First-principles data

| Crystal | Symmetry | System | Functional | Remark | Result |
|---|---|---|---|---|---|
| Nb₂SC MAX phase | - | Te incorporated on the S sublattice, 1/8 substitution | DFT-PBEsol | - | DOS near EF (about ±0.4 eV) 0.448 states/eV per atom |
| Cs1 I2 | C2/m, monoclinic | - | DFT-HSE06 | - | mass per unit volume 3.588 g/cc; mean nearest-neighbour distance 3.326 Å; a-axis length 10.10 Å; length of lattice vector b 7.263 Å; c-axis length 9.766 Å; β (conventional cell) 91.84 deg |
| As1 Au1 Te1 (100) surface | C2/m, monoclinic | film thickness 5.7 Å | DFT-HSE06 | doubtful: this k-mesh is coarse for a metal | electron affinity χ 3.69 eV |
| Bi1 Mg5 (101̄0) surface | R32, rhombohedral | film thickness 9.6 Å | HSE03 | - | WF 3.50 eV |
| Cd1 S1 Te2 Zn2 | I4̄m2, tetragonal | neutral native Zn interstitial, supercell of 30 atoms | GW (G0W0 from r2SCAN) | - | calculated largest spacing between adjacent energy levels near the Fermi level 1.833 eV; calculated electronic gap between occupied and empty levels 1.833 eV |
| Co1 Mg1 Rh1 Si1 | F4̄3m, cubic | neutral Co antisite on the Mg site, supercell of 32 atoms | DFT-PBEsol | - | DOS near EF (about ±0.4 eV) 0.602 states/eV per atom; spin polarization around the Fermi energy -17.12 %; total spin magnetic moment of the cell 1.772 Bohr magnetons; highest spin magnetic moment among all atomic sites 1.189 Bohr magnetons |
| Fe1 Pt2 Ta1 | I4/mmm, tetragonal | neutral Ta antisite on the Pt site, supercell of 36 atoms | DFT-r2SCAN | - | average outward relaxation of the first-neighbor shell around the defect 0.021 Å; maximum atomic displacement in the host lattice 0.060 Å |
| Ag1 Au2 Ba1 Ga1 | I4̄m2, tetragonal | neutral Au vacancy, supercell of 25 atoms | DFT-r2SCAN | - | average outward relaxation of the first-neighbor shell around the defect -0.159 Å; maximum atomic displacement in the host lattice 0.798 Å |
| Ag1 Ca2 N1 (001) surface | Cmcm, orthorhombic | film thickness 7.3 Å | DFT-r2SCAN | - | mean nearest-neighbour distance 2.478 Å; height difference between the highest and lowest nuclei in the film 5.003 Å; shortest nearest-neighbor distance 2.362 Å |
| Ta₂AlC MAX phase (101̄0) surface | P6₃/mmc, hexagonal | film thickness 5.3 Å | DFT-r2SCAN | doubtful | DOS near EF (about ±0.2 eV) 0.406 states/eV per atom |
| Nb1 Sc1 Si1 (100) surface | I4/mmm, tetragonal | film thickness 7.7 Å | DFT-r2SCAN | - | mean nearest-neighbour distance 2.693 Å; height difference between the highest and lowest nuclei in the film 5.840 Å; shortest nearest-neighbor distance 2.640 Å |
| ordered Ta₀.₁₂₅Nb₀.₈₇₅ (100) surface | I4/mmm, tetragonal | film thickness 9.2 Å | DFT-r2SCAN | - | surface energy 2.26 J/m^2 |
| ordered Sn₀.₁₂₅Ge₀.₇₅Si₀.₁₂₅ | Cm, monoclinic | neutral Sn vacancy (next to 2 Ge and 2 Si), supercell size: 32 atoms, reference: pure elements | DFT-r2SCAN | - | ΔEf 2.96 eV |
| CuGe2As3 | Imm2 | (100) surface, 4.0 Å film | DFT-PBEsol | - | VBM depth below vacuum 4.71 eV |
| Ag1 Se3 Sr1 Y1 | Cmcm, orthorhombic | S incorporated on the Se sublattice (5-fold site), 1/18 substitution | AM05 | doubtful: it includes the strain energy of another functional's geometry | substitution energy E_sub -0.08 eV |
| Cu1 Pt1 Zr4 | I422, tetragonal | - | PET-MAD-S 1.6 (machine-learned potential) | - | C44 41.01 GPa; νH 0.385; longitudinal sound velocity vl (polycrystalline) 4.050 km/s; transverse acoustic velocity vT in polycrystalline form 1.754 km/s; Debye temperature from elastic constants 218.1 K |